DFT results

Zr2SSe3, Cl substituting for Se (site 3 of 3) in a sheet, 1 in 18 by SOGGA (remark: doubtful) → work function 4.99 eV